Simulation summary

According to r2SCAN, a Ga atom (bonded to 5 O; 3.80 Å from the defect) at an O vacancy holding one H (charge -1; as H on metal; the missing O was bonded to 1 In, 1 Ga and 1 Zn; nearest metals In at 1.9 Å, Ga at 2.1 Å, Zn at 2.1 Å, Ga at 2.8 Å and Ga at 3.2 Å) in amorphous InGaZnO4 (remark: not checked against measurements; a learned potential made the glass; it may ionize in a larger cell; metals trap two of the electrons, and in HSE06 such forms are almost never as stable as charge +1; without the cell's charged background, about 0.2 eV higher per unit of positive charge; with the core hole its sign may differ) has an initial-state contribution to the Ga 1s binding energy shift from the average over Ga atoms in the defect-free film of -0.19 eV and an initial-state gallium 1s core-electron binding energy minus that of the same atom without the defect of 0.03 eV. At the r2SCAN level, a Ga atom (bonded to 5 O; to 6 O without the defect; 3.05 Å from the defect) at interstitial H (charge -1; as a hydroxyl; nearest metals In at 2.6 Å, In at 2.7 Å, Ga at 2.9 Å, Ga at 3.0 Å and Ga at 3.2 Å) in amorphous oxide of In and Ga in the atomic ratio 1:2 (remark: not checked against measurements; a learned potential made the glass; metals trap two of the electrons, and in HSE06 such forms are almost never as stable as charge +1; includes a lasting rearrangement of the glass; without the cell's charged background, about 0.2 eV higher per unit of positive charge; with the core hole its sign may differ) shows an initial-state contribution to the Ga 1s binding energy shift from the average over Ga atoms in the defect-free film of -0.05 eV and an initial-state gallium 1s core-electron binding energy minus that of the same atom without the defect of 0.05 eV.